Simulation summary

compound  symmetry  system  method  remark  result
YAl₂N₃  No. 38  -  PET-OMAD-S (machine-learned potential)  -  formation enthalpy -1.23 eV/atom
N-niobium pentoxide  No. 12  -3.6% (001) biaxial strain, out-of-plane dimension fixed  HSE06  -  avg. NN distance rNN 1.826 angstrom; distance from oxygen to the closest atom in its first coordination shell 1.729 angstrom; longest center-to-vertex distance in the O coordination polyhedron 1.959 angstrom
CoNi₄Fe₃  No. 35  -  PBEsol  -  electronic density of states near the Fermi level (within about 0.2 eV) 0.844 states/eV per atom; DOS spin polarization near EF -57.24 %; largest local magnetic moment (spin contribution) 2.581 μB
TlPbI₂Br  No. 47  at 0.5 gigapascals  r2SCAN  -  lattice constant a 4.345 angstrom; unit cell dimension b 5.710 angstrom; c-axis lattice parameter 8.444 angstrom; ρ 5.907 g/cm3; avg. NN distance rNN 3.239 angstrom; distance from bromine to the closest atom in its first coordination shell 2.855 angstrom
Cd₄SSeTe₂  No. 115  -  PBEsol  without LO-TO splitting  highest phonon wavenumber at q = 0 (without LO–TO splitting) 241 cm⁻¹
LiMgPt₃Si  No. 160  -  r2SCAN+D3(BJ)  -  V/N 15.4 Å³/atom
Zr2TiMg3  P4/mmm  -  HSE06  -  electronic density of states near the Fermi level (within about 0.2 eV) 0.500 states/eV per atom
MgZrHg  P4/nmm  -  HSE06  without LO-TO splitting  highest phonon wavenumber at q = 0 (without LO–TO splitting) 224 cm⁻¹
FePd₃Au  No. 63  -  TM  -  electronic density of states near the Fermi level (within about 0.2 eV) 0.594 states/eV per atom; DOS spin polarization near EF -49.77 %; largest local magnetic moment (spin contribution) 3.313 μB
FeZnPb₂O₆  No. 146  lattice parameters set to FeZnSn₂O₆ values  PBEsol  -  net magnetic moment μ 0.18 μ_B/atom
Y2ScInN4  C2  -  LAK  doubtful: it includes the strain energy of another functional's geometry  total-energy difference E − E(ordered Pmmm) -17.48 meV atom⁻¹
In₂GaS  No. 63  -3% (010) biaxial strain, out-of-plane dimension fixed  SCAN+rVV10  -  electronic density of states near the Fermi level (within about 0.2 eV) 0.318 states/eV per atom
GaSc2N3  Cmcm  +1.5% biaxial strain in the (100) plane  r2SCAN  -  lattice constant a 3.497 angstrom; unit cell dimension b 19.29 angstrom; c-axis lattice parameter 4.570 angstrom; ρ 4.346 g/cm3; avg. NN distance rNN 2.034 angstrom; distance from gallium to the closest atom in its first coordination shell 1.931 angstrom
LiSc₂BiO₆  No. 146  -1.5% biaxial strain parallel to (0001)  HSE06  -  V/N 11.7 Å³/atom
Pb₃Mg₅S₈  No. 156  -  PET-OMat-S (machine-learned potential)  without LO-TO splitting  highest phonon wavenumber at q = 0 (without LO–TO splitting) 351 cm⁻¹
BaSrCdLaTe₄  No. 74  Imma-ordered, unlike-pair fraction 50%  r2SCAN+SOC  -  calculated band gap 0.00 eV
VIr₄Co₃  No. 139  -  PBEsol  -  bulk modulus B 284 GPa
Zr₃Ni₄Ge₂Si₂  No. 71  +3% biaxial strain parallel to (010)  PET-OMat-S (machine-learned potential)  -  V/N 15.3 Å³/atom
Au₂CuSn₄  No. 12  -  PET-OMAD-S (machine-learned potential)  without LO-TO splitting  highest phonon wavenumber at q = 0 (without LO–TO splitting) 193 cm⁻¹
scandium oxychloride (ScOCl)  No. 59  -  SevenNet-0+D3(BJ) (machine-learned potential)  -  arithmetic mean of the Voigt and Reuss shear moduli 25.02 GPa; VRH Young's modulus 63.04 GPa; Voigt-Reuss-Hill Poisson ratio ν_VRH 0.260
Ba7Y3S2  Cmmm  -  MACE-MPA-0 (machine-learned potential)  -  V/N 46.9 Å³/atom
NdPd₂Pb₂  No. 139  -  mBEEF  not the ground state  largest local magnetic moment (spin contribution) 3.325 μB
TaTi₃P₄  No. 5  at 8 gigapascals  PBEsol  -  V/N 14.5 Å³/atom
InBi₂Se₄  No. 166  -  LDA  -  V/N 26.1 Å³/atom